According to PBE+D3(BJ), Pt1 S1 Te3 Ti1 (Pm) has a formation enthalpy of -0.63 eV atom⁻¹.

At the r2SCAN meta-GGA level, Co1 Fe2 Mn1 (Imm2) (remark: doubtful: it includes the strain energy of another functional's geometry) shows a formation enthalpy of 0.01 eV atom⁻¹.

At the r2SCAN meta-GGA level, Pb5 S4 Se1 (C2/m) shows a formation enthalpy of -0.67 eV atom⁻¹.

According to r2SCAN meta-GGA, rutile VO2 (P42/mnm) (remark: doubtful: it includes the strain energy of another functional's geometry) has a formation enthalpy of -2.64 eV atom⁻¹. Experiment gives it a formation enthalpy of -713 kJ/mol (tetragonal).